DFT results

1. HgGa2O4 (Fd-3m): r²SCAN+rVV10 density 8.24 g/cm³, energy above competing phases 42 meV/atom, cohesive energy 4.22 eV/atom